Calculated properties

| compound | symmetry | case | functional | remark | result |
|---|---|---|---|---|---|
| reaction Si2Cl6* → 2 SiCl3* on Si-terminated C54-TiSi2(111) precovered with 3.3 (Cp) per nm² | - | supercell area of 1.82 nm² | rev-vdW-DF2 | this method missed its lab check on clean surfaces' barriers; only an estimate, as no saddle converged; the clean surface's cell may differ in width; the clean surface's value is doubtful; it binds differently on the clean surface | energy of the transition state less that on the clean surface, both relative to the gas 1.35 eV |
| HfZrO4 | Pc | Fe on the Hf site (Fe_Hf), total magnetization (μB): 5 for q = +1, 6 for q = 0 | HISS | the same atoms are lower as another defect; the spin is unsure; the host also self-traps holes; such barriers missed their lab check, and real ones can be far lower | classical capture barrier from the configuration-coordinate curves (hole capture at charge 0) 0.02 eV; Marcus capture barrier (hole capture at charge 0) 0.04 eV |